DFT results

Task: estimate the PBEsol result for Ga at the Ge position (Ga_Ge) in LaPd2Ge2 (I4/mmm) (10% Ga).
Answer: D(E) averaged from about 0.4 eV below to about 0.4 eV above EF 0.606 states/eV per atom

Q: What does HSE06 give for TaNbO5 (P2/m)?
A: The theoretical width of the largest electronic gap close to EF is 4.138 eV and the theoretical energy separation between the highest filled and lowest empty states is 4.138 eV.

Task: estimate the LDA result for a (11-20) slab of NiCuAl3 (P3m1) (8.1 Å film).
Answer: D(E) averaged from about 0.2 eV below to about 0.2 eV above EF 0.326 states/eV per atom

Q: What does LDA give for a (010) slab of ordered ZnS0.75Se0.25 (Cm) (3.8 Å film)?
A: The E_vac − E_VBM is 6.26 eV.

Q: What does PBEsol give for NaLiB2O4 (Pc) (remark: doubtful)?
A: The harmonic mean of the directional hole effective masses is 3.369 m0.

Task: estimate the r²SCAN result for Ta at the Mo position (Ta_Mo) in NbMoSe2Te2 (P-6m2) (1 in 4) (remark: doubtful).
Answer: D(E) averaged from about 0.4 eV below to about 0.4 eV above EF 0.558 states/eV per atom

Task: estimate the rev-vdW-DF2 result for CoCrS2Br2 (Pmm2).
Answer: a-axis lattice constant 3.448 angstrom, cell parameter along the b axis 4.570 angstrom, lattice constant c 7.921 angstrom, density 4.455 g/cm3, mean nearest-neighbor separation 2.347 angstrom and mean interlayer d-spacing 7.921 angstrom

Task: estimate the AM05 result for HgInGaTe4 (I-4).
Answer: ΔEf -0.28 eV per atom

As measured, Al3Ni (Pnma) has a formation enthalpy of -0.3902 eV/atom.
Task: estimate the PBEsol result for Al3Ni (Pm-3m).
Answer: ΔEf -0.20 eV per atom

Q: What does PET-MAD-S 1.6 (machine-learned potential) give for CsRbCaZnBr6 (F-43m)?
A: The K0 is 26 GPa.

Q: What does PBEsol give for a (010) slab of ordered Li2Si0.5Ge0.5O3 (Cm) (9.5 Å film)?
A: The γ_surf is 0.60 J/m².

Task: estimate the PBEsol result for ordered Cd0.75Hg0.25Te (P-43m).
Answer: density 6.343 g/cm3, mean nearest-neighbor separation 2.813 angstrom, a-axis lattice constant 6.499 angstrom, mean bond length at the Hg site for 4-fold coordination 2.821 angstrom and mean bond length at the Cd site for 4-fold coordination 2.811 angstrom

Measurements on PbSe (Fm-3m) find an electron affinity of 4.2 eV.
Q: What does r²SCAN give for the (110) surface of rock-salt PbSe (Fm-3m) (11.0 Å film)?
A: The electron affinity is 4.25 eV.

Q: What does PBE give for SrCaTiSnO6 (I-4) (remark: doubtful: the cell and its end members may not have kept one structure)?
A: The formation energy referenced to the I-42m phases of SrCaTi2O6 and SrCaSn2O6 is 5.338 meV/atom.

Q: What does PBEsol give for O at the Cl position (O_Cl) (next to 2 Cr) in Tl2CrMnCl6 (P4/mmm) (16.7% O)?
A: The D(E) averaged from about 0.4 eV below to about 0.4 eV above EF is 0.259 states/eV per atom, the spin polarisation in the vicinity of the Fermi level is 85.96 %, the net spin magnetic moment per cell is 7.997 μB and the maximum site-projected spin moment is 3.963 μB.

Q: What does PBEsol give for ScAl3O6 (R3)?
A: The isotropic shear modulus μ (Hill approximation) is 120.0 GPa, the polycrystalline Young's modulus (Hill) is 304.4 GPa, the C11 is 411.6 GPa, the C12 is 172.0 GPa, the C13 is 115.9 GPa and the C33 is 355.3 GPa.

When TiO2 (phase not stated) is measured, the band gap is 3.0 eV (298 K).
Q: What does GFN1-xTB (tight binding) give for TiO2 (titanium dioxide) (C222_1)?
A: The theoretical width of the largest electronic gap close to EF is 3.169 eV and the theoretical energy separation between the highest filled and lowest empty states is 3.169 eV.

Q: What does SevenNet-0 (machine-learned potential) give for neutral interstitial Ni (Ni_i) in fcc nickel (27-atom cell, from the pure elements)?
A: The formation enthalpy is 4.74 eV.

Task: estimate the PBE result for a neutral Ga vacancy in InGaS2 (Pmn21) (32-atom cell) (remark: doubtful).
Answer: net spin magnetic moment per cell 0.000 μB and maximum site-projected spin moment 0.000 μB

Q: What does HSE06@PBE give for a (010) slab of ordered Sn0.25Si0.75 (Fmm2) (19.3 Å film, hydrogen-capped)?
A: The theoretical Eg is 0.91 eV.

Task: estimate the PBEsol result for a neutral missing Sc atom (v_Sc) (site 1 of 2) in Sc2Y2AlN5 (R3m) (30-atom cell) (remark: doubtful: the moment doesn't fit the electron count, so bands are partly filled on this k-mesh).
Answer: net spin magnetic moment per cell 1.891 μB and maximum site-projected spin moment 0.188 μB

Q: What does PBEsol give for LaPdCu4 (R3m)?
A: The a-axis lattice constant is 4.963 angstrom and the lattice constant c is 13.13 angstrom.

Experiment gives AlN (P63mc) an electron affinity of 1.9 eV.
Q: What does PBEsol give for a (110) slab of zincblende aluminum nitride (6.2 Å film)?
A: The electron affinity is 3.33 eV.

Task: estimate the LDA result for a (11-20) slab of ferroelectric lithium niobate (7.6 Å film).
Answer: E_vac − E_VBM 7.43 eV